Calculated properties

Q: What does r2SCAN+U give for the (0001) surface of MnGe(BO₃)₂ (R-3, #148) (outermost layer a half layer of Mn, subsurface BO₃, from the bulk band edges)?
A: The E_vac − E_VBM is 4.76 eV.

Q: What does r2SCAN+U give for a random alloy of LaV0.375Sc0.625O3 (Pnma)?
A: The formation energy from the elements is -3.67 eV atom⁻¹.

Q: What does r2SCAN on a learned potential's paths give for Zn vacancy diffusion in α-zinc diphosphide (P4₃2₁2, #96) (ion charge: 2, path: the easiest that leads in all three directions)?
A: The energy barrier for 3D migration is 1.61 eV.

Task: estimate the r2SCAN+rVV10 result for ZrTe5 (Cm).
Answer: layer thickness d (between outermost atomic centres) 4.08 Å, interlayer distance in the bulk crystal 7.07 Å and closest interlayer contact distance 4.01 Å

Task: estimate the HSE result for an O interstitial defect next to Si-site P in beta-trisilicon tetranitride (P6₃/m, #176) (remark: the host may rearrange around O_i(-2)).
Answer: Eb for (P_Si–Oᵢ)⁻ formed from P_Si⁺ + Oᵢ²⁻ (positive if bound) 1.90 eV

Q: What does r²SCAN give for the (110) surface of dysprosium orthoaluminate (Pnma, #62) (outermost layer O, subsurface a half layer of O and Dy) (remark: 4f levels left out)?
A: The filled surface-state position with respect to the VB maximum is 0.61 eV, the E_CBM − ESS (lowest unoccupied surface state) is 1.21 eV and the direction-averaged surface stress (tensile positive) is -0.2 N/m.

Q: What does HSE give for Be on B's site next to a vacancy of B in h-BN (P63/mmc) (remark: Be_B–v_B can rearrange into a lower defect)?
A: The magnetic moment (q = -1) is 1 μ_B and the magnetic moment (q = -2) is 0 μ_B.

Task: estimate the r2SCAN+rVV10 result for Sr₂S (P4/nmm, #129).
Answer: minimum Sr–S interatomic distance 2.98 Å

Q: What does HSE give for the (100) surface of Ag2CdSiTe2Se2 (C2) (ending in half a plane of Ag over Te, from the bulk band edges)?
A: The E_vac − E_VBM is 5.25 eV.

Task: estimate the r2SCAN with HSE06 band edges result for F on O's site in Y6WO12 (R-3) (site 18f at 0.03 0.22 0.4).
Answer: number of unpaired electrons per defect of charge +1 0.00 and number of unpaired electrons per defect of charge 0 1

Q: What does HSE give for As migration by the vacancy mechanism in SiC (4H, on Si's site, paired with a vacancy of Si, charge -2, unpaired electrons: 1) (remark: this method missed its lab check)?
A: The hopping barrier within the (0 0 1) plane is 3.01 eV.

Task: estimate the r2SCAN with HSE06 band edges result for interstitial O in ZnV2O6 (Pbcn) (remark: further charges may be stable).
Answer: charge-state transition level (4+/2+) referenced to the VBM 0.59 eV, charge-state transition level (4+/2+) under the CBM 2.92 eV, charge-state transition level (2+/+) referenced to the VBM 1.06 eV, charge-state transition level (2+/+) under the CBM 2.45 eV, charge-state transition level (+/0) referenced to the VBM 1.58 eV and charge-state transition level (+/0) under the CBM 1.93 eV

Task: estimate the r2SCAN+rVV10 result for the (111) surface of vacancy-ordered double perovskite Rb2ZrCl6 (Fm-3m) (ending in RbCl3 over Zr, from the bulk band edges).
Answer: E_vac − E_VBM 7.15 eV

Q: What does r²SCAN give for a self-trapped hole polaron in Ba₃Si₄P₆ (P2₁/m, #11) (remark: no self-trapped carrier was found)?
A: The energy gain upon self-trapping is 0.00 eV.

Task: estimate the r2SCAN+rVV10 with HSE06 band edges result for O-site N in zinc metaarsenite (P2₁/c, #14) (4e site (0.39, 0.63, 0.08)).
Answer: charge-state transition level (+/0) referenced to the VBM 0.26 eV, charge-state transition level (+/0) under the CBM 4.59 eV, charge-state transition level (0/-) referenced to the VBM 1.72 eV and charge-state transition level (0/-) under the CBM 3.12 eV

Q: What does r2SCAN+rVV10 with HSE06 band edges give for Se-site F in HgZnSe₂ (Pna2₁, #33) (Wyckoff 4a (0.07, 0.61, 0.65), at the chemical potential limit that most favors the defect)?
A: The defect formation energy at the valence band maximum (q = +1) is 0.22 eV and the defect formation energy at the valence band maximum (q = -1) is 2.07 eV.